Calculated properties

| crystal | space group | system | method | result |
|---|---|---|---|---|
| SO4 | C2/c | - | B3LYP | largest local spin magnetic moment μ_spin 0.458 μ_B |
| LuTe | P-6m2 | on the lattice of HfTe | LDA | density of states N(E) averaged over approximately EF ± 0.2 eV 0.902 states/eV per atom; mean Fermi speed 3.963 10⁵ m/s |
| Sc4RhAu2Ga | R-3m | - | PET-MAD-S 1.6 (machine-learned potential) | volume per atom 19 Å³ per atom |
| ZnGeO3 | R32, #155 | using the NiGeO3 cell parameters | rigid-ion Morse (force field) | bulk modulus 194 GPa |